DFT results

| crystal | symmetry | case | theory | remark | result | lab value |
|---|---|---|---|---|---|---|
| orthorhombic FeAg3F7 | Cmmm | - | SCAN+rVV10 | - | net magnetic moment 0.36 μB per atom | - |
| rhombohedral Co4Ag3 | R-3m | +1.5% axial strain in the [11-20] direction | PBEsol | - | density of states within about 0.2 eV of the Fermi level 0.647 states/eV per atom; spin polarisation near the Fermi level -53.39 %; largest spin moment on one atom 1.752 μB; energy relative to the unstrained cell 1.794 meV/atom; uniaxial stress, positive in tension 2.802 GPa | - |
| WO3 | P-421m | - | LAK | doubtful | mean electron effective mass 0.39 electron masses | WO3 (P21/c): electron mass = 0.9 m_e (298 K, approximate value) |
| cubic CeSn | Pm-3m | - | PBEsol | - | formation energy -0.49 eV per atom | - |
| GeSeTe | - | ultrathin sheet, strained +1% along both in-plane axes | MS2 | doubtful | work function 5.25 eV | - |
| hexagonal Ti2NbCu6 | P6/mmm | under 4.5 GPa | r²SCAN | - | density of states within about 0.2 eV of the Fermi level 0.493 states/eV per atom | - |
| Mg2Sn2SbPAs2 | P1 | - | SevenNet-0 (machine-learned potential) | - | formation energy -0.27 eV per atom | - |
| trigonal MgCd2SSe2 | P3m1 | - | BEEF-vdW | - | volume 22.2 Å³ per atom | - |
| monoclinic Co2Hf3Ge4 | C2/m | - | PBEsol | without LO-TO splitting | highest zone-center phonon frequency 319 cm⁻¹ | - |
| monoclinic TaSn2Pt2Te10 | C2/m | - | r2SCAN+D3(BJ) | - | volume 28.2 Å³ per atom | - |
| triclinic Sr4Cu4TeSSe4 | P-1 | - | MACE-MPA-0 (machine-learned potential) | - | bulk modulus 37 GPa | - |
| triclinic Al4Se4BrClI2 | P1 | - | HSE06+D3 | doubtful | mean electron effective mass 0.42 electron masses | - |
| monoclinic K2NaAg3C6 | C2/m | - | PBEsol | - | hole mass (harmonic mean over directions) 1.226 m_e | - |
| monoclinic Mg2Al | C2/c | - | revTPSS | - | volume 20.1 Å³ per atom | - |
| As8SeS5Te6 | Pm | - | vdW-DF-cx | doubtful: it includes the strain energy of another functional's geometry | formation energy -0.11 eV per atom | - |
| orthorhombic KTlCdZrS4 | I222 | - | TASK | doubtful | hole mass (harmonic mean over directions) 1.014 m_e | - |